PBE predicts that orthorhombic FeNi2Zn [#47] has a magnetic moment of 0.9 μB per atom. WC gives a (101)-oriented surface of tetragonal TiBrCl [#129] (10.8 Å thick film) a magnetic moment of 0.7 μB per atom. PBE predicts that a (111)-oriented surface of L12 Fe3Ge (8.3 Å thick film) has a magnetic moment of 1.7 μB per atom. PBEsol gives a film, in (001) orientation, of YN (approx. thickness 7 Å, Gd instead of the outermost Y) a magnetic moment of 2.3 μB per atom. PBEsol predicts that trigonal FeI2 [#164] has a magnetic moment of 1.3 μB per atom. PBEsol predicts that hexagonal TiNbFe4 [#186] (remark: doubtful) has a magnetic moment of 0.2 μB per atom. revPBE gives a (110)-oriented surface of orthorhombic MnCoPd2 [#47] (4.4 Å thick film) a magnetic moment of 1.7 μB per atom. PBE predicts that a (10-10) film of Fe2Ni (about 10 Å thick ({211} on the underlying cubic axes), with Mn for the outermost Fe) has a magnetic moment of 2.3 μB per atom. rev-vdW-DF2 gives orthorhombic HfNbTiGeO8 [#16] (remark: doubtful: a missing or small moment may come from starting with too little spin, or none) a magnetic moment of 0.0 μB per atom. PBEsol gives the (100) surface of NiCu [C2/m] (4.0 Å film) a magnetic moment of 0.1 μB per atom. LDA (VWN) gives a film, in (001) orientation, of ScSb (approx. thickness 12 Å, Gd instead of the outermost Sc) a magnetic moment of 1.7 μB per atom. PBEsol gives a (110)-oriented surface of orthorhombic FeCoPt2 [#47] (6.6 Å thick film) a magnetic moment of 1.4 μB per atom.